Calculated properties

Compound  Space group  lab value  Method  Result
Ba-Pd-Ag-Bi compound Ba2PdAg3Bi4  P-4m2  -  r²SCAN+rVV10  abs. cross section per particle volume (small sphere in water, 400–700 nm) 19 μm²/μm³; abs. cross section per particle volume (small sphere in water, 700–1350 nm) 9.8 μm²/μm³
ZnMn11O16  C222  -  r²SCAN+U  hole effective mass along b 1.7 m0; hole effective mass along the c axis 5.0 m0; m*h,a 16 m0
magnesium manganese oxide (MgMn2O4)  P2_1  MgMn2O4 (phase not stated): saturation moment per atom 0.029 μB (4.2 K, approximate)  r²SCAN+U  magnetic moment per atom 0.00 μ_B/atom
Ce3CmZr4O14  R-3m  -  HSE  calculated electronic band gap 3.08 eV
Ti-Ga compound Ti5Ga  P-62m  -  r²SCAN  NN Ti–Ti separation 2.75 Å; minimum titanium–gallium bond distance d_min 2.80 Å
lithium protactinium sulfide (LiPa8S17)  C2/m  -  HSE  calculated electronic band gap 0.33 eV
NaRaPS4  P21/m  -  r²SCAN+rVV10  hole effective mass along b 0.52 m0; hole eff. mass (20° from [10−1]) 2.2 m0; hole eff. mass (5° from [101]) 11 m0
Sc-Ir-Ga compound ScIrGa2  P2_1/m  -  r²SCAN  interband part of Im ε(ω) at a photon energy of 3 eV 13; interband part of Im ε(ω) at a photon energy of 5 eV 8.9